Simulation summary

DFT (r2SCAN) predicts that the platinum silicide Pt5Si2 (#15) has a volume of 15.2 Å³/atom.
Stillinger-Weber (force field) predicts that Cd2 Hg2 S2 Se3 Zn1 (#8) (+2% (100) biaxial strain) has a volume of 26.2 Å³/atom.
MACE-MPA-0+D3(BJ) (machine-learned potential) predicts that Ag2 Cd1 Ge1 Se3 Te1 (#8) (remark: without LO-TO splitting) has a highest-frequency Γ mode without LO–TO splitting of 240 cm⁻¹.
PET-MAD-S 1.6 (machine-learned potential) gives the tantalum molybdenum carbide Ta3MoC4 (#166) a formation enthalpy of -0.53 eV per atom.
PBEsol+D3(BJ) gives Al5 As5 Ga1 Sb1 (#25) a theoretical lowest direct band-gap energy E_dir of 0.917 eV.
revTPSS gives UWN4 (P4/mmm) (+1% biaxial strain in the (001) plane) a density of electronic states g(E) within roughly 0.2 eV on either side of the Fermi level of 0.430 states/eV per atom.
EAM (force field) gives FePd5 intermetallic (#65) (remark: without LO-TO splitting) a highest-frequency Γ mode without LO–TO splitting of 224 cm⁻¹.
DFT (PBEsol) predicts that beta-TaRu has a density of electronic states g(E) within roughly 0.2 eV on either side of the Fermi level of 1.537 states/eV per atom and a mean Fermi speed of 3.477 10⁵ m/s.
rMS-RPBEl predicts that Ti4NbCo5 intermetallic (#123) (at 4 GPa) (remark: doubtful) has a density of electronic states g(E) within roughly 0.2 eV on either side of the Fermi level of 0.734 states/eV per atom and a largest on-site spin moment of 1.124 μ_B.
r2SCAN-L gives PtAlIn intermetallic (#129) a density of electronic states g(E) within roughly 0.2 eV on either side of the Fermi level of 0.386 states/eV per atom.
hybrid DFT (HSE06) predicts that TaHg3 intermetallic (#187) has a bulk elastic modulus of 102 GPa.
WC predicts that Cd1 Cr2 Ge1 O6 (#146) has a conduction-band effective mass of 1.41 m_0.
DFT (PBEsol) gives MgCd3Zr4Bi4 (Amm2) (remark: doubtful) a density of electronic states g(E) within roughly 0.4 eV on either side of the Fermi level of 0.480 states/eV per atom.
SOGGA gives Cd3 Hg1 Se2 Te2 (#160) (-1% (10-10) biaxial strain) a volume of 30.7 Å³/atom.
r2SCAN+D3(BJ) gives C10H4F2O2Te (#62) a theoretical lowest direct band-gap energy E_dir of 2.909 eV.
HSEsol predicts that Ge1 O3 Sn1 (#221) has a theoretical E_gap of 2.96 eV.
hybrid DFT (HSE06) gives At2 Ge1 (#186) (in the SnAt2 lattice) a theoretical E_gap of 1.92 eV.
MACE-MPA-0 (machine-learned potential) gives HfTa3Nb4 intermetallic (#65) (remark: without LO-TO splitting) a highest-frequency Γ mode without LO–TO splitting of 169 cm⁻¹.
RPA@r2SCAN gives the tungsten molybdenum sulfide WMoS4 (#8) a formation enthalpy of -1.01 eV per atom.
GFN1-xTB (tight binding) gives Ir8Pt intermetallic (#139) a volume of 15.6 Å³/atom.
DFT (r2SCAN) gives ε-W2C (ε_[0001] = +1.6%, uniaxial) a length of lattice vector a of 5.206 Å, a unit cell dimension c of 4.824 Å, a mass per unit volume of 16.70 g cm⁻³, an average nearest-neighbour interatomic distance of 2.105 Å, a shortest W–neighbor distance in the first coordination shell of 2.099 Å and a longest W–neighbour distance in the first coordination sphere of 2.123 Å. In the lab, unstrained W2C (β) shows a density of 17.34 g/cm³ (X-ray density). In the lab, unstrained W2C (ε-Fe2N type, P-31m) shows a = 5.184, c = 4.721 Å (powder, quenched from 2370-2670 K, neutron diffraction).
DFT (r2SCAN) gives C1 N1 Nb1 V1 (#12) (at 3 GPa) a longest Nb–neighbour distance in the first coordination sphere of 2.211 Å and a dilatation ΔV/V of -1.001 %.
DFT (r2SCAN) predicts that the silver aluminum sulfide Ag3AlS4 (#121) has a theoretical E_gap of 0.00 eV.
HSE06+BSE predicts that matlockite-type PbFBr has an index of refraction at 589 nm (excitons included) of 2.473.